First-principles data

AgAuAl2S4 in I-4 | N12 (remark: doubtful: the cell and its end members may not have kept one structure) | formation energy referenced to the I-42d phases of AgAlS$_2$ and AuAlS$_2$ -0.922 meV per atom